Calculated properties

- UNiZn (P-62m): DFT-r2SCAN average QTAIM atomic volume of U 20.8 Å3, average QTAIM atomic volume of Ni 15.4 Å3, average QTAIM atomic volume of Zn 14.4 Å3
- Sc2PuCl6 (C2/m): r2SCAN+rVV10 average QTAIM atomic volume of Sc 11.3 Å3, average QTAIM atomic volume of Pu 22.7 Å3, average QTAIM atomic volume of Cl 28.7 Å3
- CaNiRhO4 (C2/c): r2SCAN+U average QTAIM atomic volume of Ca 11.5 Å3, average QTAIM atomic volume of Ni 9.3 Å3, average QTAIM atomic volume of Rh 11.4 Å3, average QTAIM atomic volume of O 12.0 Å3
- Ti4Fe3Ni (Pmmm): DFT-r2SCAN average QTAIM atomic volume of Ti 9.9 Å3, average QTAIM atomic volume of Fe 16.5 Å3, average QTAIM atomic volume of Ni 16.6 Å3
- Sm3Co11B4 (P6/mmm): DFT-r2SCAN average QTAIM atomic volume of Sm 16.1 Å3, average QTAIM atomic volume of Co 12.2 Å3, average QTAIM atomic volume of B 8.4 Å3
- Ag4InF8 (R-3m): DFT-r2SCAN average QTAIM atomic volume of Ag 18.5 Å3, average QTAIM atomic volume of In 11.4 Å3, average QTAIM atomic volume of F 15.2 Å3
- ordered K1.5Na0.5NpS3 (C2/m): r2SCAN+rVV10 average QTAIM atomic volume of K 21.0 Å3, average QTAIM atomic volume of Na 9.4 Å3, average QTAIM atomic volume of Np 19.3 Å3, average QTAIM atomic volume of S 33.6 Å3
- Ba2CaAl2As4 (C2/m): r2SCAN+rVV10 average QTAIM atomic volume of Ba 28.4 Å3, average QTAIM atomic volume of Ca 13.8 Å3, average QTAIM atomic volume of Al 7.9 Å3, average QTAIM atomic volume of As 38.5 Å3
- MnInIBr2 (P2_1/m): r2SCAN+U+rVV10 average QTAIM atomic volume of Mn 14.8 Å3, average QTAIM atomic volume of In 32.2 Å3, average QTAIM atomic volume of I 46.9 Å3, average QTAIM atomic volume of Br 38.2 Å3
- La2Rh3CuSi4 (P-4m2): DFT-r2SCAN average QTAIM atomic volume of La 20.1 Å3, average QTAIM atomic volume of Rh 20.5 Å3, average QTAIM atomic volume of Cu 14.3 Å3, average QTAIM atomic volume of Si 14.9 Å3
- SrZn2Ga (Amm2): DFT-r2SCAN average QTAIM atomic volume of Sr 20.6 Å3, average QTAIM atomic volume of Zn 20.6 Å3, average QTAIM atomic volume of Ga 25.2 Å3
- Mg2Ag4In (P1): DFT-r2SCAN average QTAIM atomic volume of Mg 7.5 Å3, average QTAIM atomic volume of Ag 24.1 Å3, average QTAIM atomic volume of In 25.5 Å3
- Y3Si4 (Cmcm): DFT-r2SCAN average QTAIM atomic volume of Y 16.0 Å3, average QTAIM atomic volume of Si 24.0 Å3
- C8H6MoO3 (P21/c): r2SCAN+rVV10 average QTAIM atomic volume of Mo 13.9 Å3, average QTAIM atomic volume of H 6.6 Å3, average QTAIM atomic volume of C 11.3 Å3, average QTAIM atomic volume of O 19.7 Å3
- TlIr(SO4)2 (P-3): DFT-r2SCAN average QTAIM atomic volume of Tl 30.2 Å3, average QTAIM atomic volume of Ir 13.3 Å3, average QTAIM atomic volume of S 3.6 Å3, average QTAIM atomic volume of O 14.2 Å3
- YAu2Zn2Ga2 (R-3m): DFT-r2SCAN average QTAIM atomic volume of Y 16.2 Å3, average QTAIM atomic volume of Au 23.9 Å3, average QTAIM atomic volume of Zn 14.0 Å3, average QTAIM atomic volume of Ga 17.7 Å3
- MgIrIn (P42/mmc): DFT-r2SCAN average QTAIM atomic volume of Mg 6.7 Å3, average QTAIM atomic volume of Ir 30.1 Å3, average QTAIM atomic volume of In 24.5 Å3
- RhPd2AgIn4 (R-3m): DFT-r2SCAN average QTAIM atomic volume of Rh 19.0 Å3, average QTAIM atomic volume of Pd 18.9 Å3, average QTAIM atomic volume of Ag 18.2 Å3, average QTAIM atomic volume of In 16.7 Å3
- Mg16AgZn12 (Cm): DFT-r2SCAN average QTAIM atomic volume of Mg 7.6 Å3, average QTAIM atomic volume of Ag 33.7 Å3, average QTAIM atomic volume of Zn 30.5 Å3
- CdH2Se2O8 (P2_1/c): DFT-r2SCAN average QTAIM atomic volume of Cd 14.3 Å3, average QTAIM atomic volume of H 1.6 Å3, average QTAIM atomic volume of Se 8.3 Å3, average QTAIM atomic volume of O 17.0 Å3
- Zr2InN (Cmcm): DFT-r2SCAN average QTAIM atomic volume of Zr 15.4 Å3, average QTAIM atomic volume of In 25.7 Å3, average QTAIM atomic volume of N 12.4 Å3
- CsAgSe (Cmcm): r2SCAN+rVV10 average QTAIM atomic volume of Cs 41.7 Å3, average QTAIM atomic volume of Ag 27.7 Å3, average QTAIM atomic volume of Se 43.5 Å3
- Ti4Co5Ni (P4/mmm): DFT-r2SCAN average QTAIM atomic volume of Ti 9.7 Å3, average QTAIM atomic volume of Co 15.4 Å3, average QTAIM atomic volume of Ni 12.2 Å3
- Y6Bi3SbTe2 (C2/m): r2SCAN+rVV10 average QTAIM atomic volume of Y 17.3 Å3, average QTAIM atomic volume of Bi 43.8 Å3, average QTAIM atomic volume of Sb 43.0 Å3, average QTAIM atomic volume of Te 42.0 Å3
- AuAs3Te4 (I4/mmm): r2SCAN+rVV10 average QTAIM atomic volume of Au 23.3 Å3, average QTAIM atomic volume of As 21.9 Å3, average QTAIM atomic volume of Te 27.2 Å3
- SrAg2Sb2 (P4/nmm): r2SCAN+rVV10 average QTAIM atomic volume of Sr 20.9 Å3, average QTAIM atomic volume of Ag 22.8 Å3, average QTAIM atomic volume of Sb 31.1 Å3
- GaAlBi (P-1): DFT-r2SCAN average QTAIM atomic volume of Ga 23.3 Å3, average QTAIM atomic volume of Al 15.1 Å3, average QTAIM atomic volume of Bi 33.2 Å3
- K2PbCdI6 (R3): r2SCAN+rVV10 average QTAIM atomic volume of K 23.4 Å3, average QTAIM atomic volume of Pb 26.7 Å3, average QTAIM atomic volume of Cd 18.9 Å3, average QTAIM atomic volume of I 53.2 Å3
- Mg2NiCu (Fm-3m): DFT-r2SCAN average QTAIM atomic volume of Mg 5.6 Å3, average QTAIM atomic volume of Ni 23.7 Å3, average QTAIM atomic volume of Cu 22.8 Å3
- Ba2ZnSn (Fm-3m): DFT-r2SCAN average QTAIM atomic volume of Ba 30.7 Å3, average QTAIM atomic volume of Zn 34.2 Å3, average QTAIM atomic volume of Sn 51.2 Å3
- Bi2Ta6O19 (P6_3/mcm): DFT-r2SCAN average QTAIM atomic volume of Bi 15.7 Å3, average QTAIM atomic volume of Ta 8.9 Å3, average QTAIM atomic volume of O 13.5 Å3
- Sc3ZrAl8 (P3m1): DFT-r2SCAN average QTAIM atomic volume of Sc 12.6 Å3, average QTAIM atomic volume of Zr 18.2 Å3, average QTAIM atomic volume of Al 19.8 Å3